Task: estimate the PBE result for PtIrGe$_2$(010) surface [#26] (6.3 Å film).
Answer: mean distance to the nearest neighbour 2.433 Å, distance between the film's outermost nuclei 4.734 Å and shortest distance between two atoms 2.420 Å

Q: What does PBE give for In$_2$AuCu [#65]?
A: The volume is 22 Å³/atom.